Simulation summary

Co₂PdNi (112̄0) surface (R3̄m), film thickness 3.8 Å by PBEsol → net magnetization 1.18 μB per atom
PtAl, film, in (110) orientation,, roughly 13 Å in thickness, outermost Al sites occupied by Mn by PBE+rVV10L → net magnetization 0.70 μB per atom
FePd2Co3Ni3 (P31m) by optB88-vdW → net magnetization 1.13 μB per atom
VSn₂PtS₈ (P2) by vdW-DF2 → net magnetization 0.10 μB per atom
L10 NiPt (110) surface (P4/mmm), film thickness 13.3 Å by vdW-DF-cx → net magnetization 0.53 μB per atom
LaAlFe2O6 (R32) by WC → net magnetization 0.60 μB per atom
MnTe₂ (Pa3̄) by LDA → net magnetization 1.05 μB per atom
CrMnB₈ (100) surface (C2/m), film thickness 5.4 Å by PBE → net magnetization 0.12 μB per atom